First-principles data

| crystal | system | method | remark | result |
|---|---|---|---|---|
| α-cristobalite SiO2(101) with 4.9 single silanols per nm² | reaction O-SnMe3* + H2O → O-SnMe2(OH)* + CH4 (co-reactant's ligand exchange; following O-H* + SnMe4 → O-SnMe3* + CH4; the grafted Sn is bonded to one O of the surface), 1.63 nm² cell | transition-state theory on RPBE//r²SCAN+rVV10 | r2SCAN+rVV10 missed its lab check on barriers | base-10 logarithm of the forward reaction rate (s⁻¹ per vacant site) for the gaseous reactant at 1 Torr and 100 °C -12.6; base-10 logarithm of the forward reaction rate (s⁻¹ per vacant site) for the gaseous reactant at 1 Torr and 200 °C -9.5; base-10 logarithm of the forward reaction rate (s⁻¹ per vacant site) for the gaseous reactant at 1 Torr and 300 °C -7.5; base-10 logarithm of the forward reaction rate (s⁻¹ per vacant site) for the gaseous reactant at 1 Torr and 400 °C -6.0; log10 of the rate constant (s⁻¹) for reaction from the adsorbed state at 100 °C -4.2; log10 of the rate constant (s⁻¹) for reaction from the adsorbed state at 200 °C -0.6 |
| Ge(111) with a monolayer of H (one on each outermost Ge atom) | etch step (*Ge)SiH2(OH) + HF(g) → *GeH + SiH2F(OH)(g) (HF breaking the last Si-Ge back bond), 1.25 nm² slab model | transition-state theory on RPBE//r²SCAN+rVV10 | r2SCAN+rVV10 missed its lab check on barriers | base-10 logarithm of the reaction rate in s⁻¹ per unoccupied site, starting from the gaseous reactant at 1 Torr and 25 °C -19.9; base-10 logarithm of the reaction rate in s⁻¹ per unoccupied site, starting from the gaseous reactant at 1 Torr and 250 °C -10.3; base-10 logarithm of the reaction rate in s⁻¹ per unoccupied site, starting from the gaseous reactant at 1 Torr and 600 °C -5.1; log10 of the rate constant in s⁻¹ for reaction from the adsorbed state at 25 °C -12.7 |